Computed values

compound	symmetry	case	functional	In magnetic moment at the saddle point [Bohr magnetons]	saddle-point relaxation volume [Å^3]	shortest In-Ta interatomic distance at the saddle point [Å]	shortest In-Al interatomic distance at the saddle point [Å]
Ta₂AlC	#194	In diffusing by the vacancy mechanism, occupying the Al lattice site, associated with a missing Al atom	r2SCAN	0	6.0	2.83	2.99